Calculated properties

Formula	System	Theory	Remark	Result
amorphous Al2O3 with 7.2 OH per nm²	GaCl3 adsorbed, 1.11 nm² cell	r²SCAN+rVV10	includes a surface proton's move; one patch of a glass that a learned potential made; the slab has a lower form	difference in cell dipole moment, after minus before adsorption (positive if its positive end points outward) -0.55 e Å; adsorption-energy ZPE correction 0.08 eV; ΔS_ads (harmonic, 250 °C, 1 bar) -176 J/(mol K)
amorphous gallium-zinc oxide (1:5 Ga:Zn)	O atom (bonded to 4 Zn; 2.81 Å from the defect) at an O vacancy holding two H (charge +2; as one H on metal and a hydroxyl; the missing O was bonded to 4 Zn; nearest metals Zn at 2.1 Å, Zn at 2.2 Å, Zn at 2.3 Å, Zn at 2.8 Å and Zn at 3.7 Å)	r2SCAN meta-GGA	such values missed their lab check; a learned potential made the glass	nuclear quadrupole coupling constant C_Q of ¹⁷O 2.68 MHz; electric-field-gradient (EFG) asymmetry η 0.35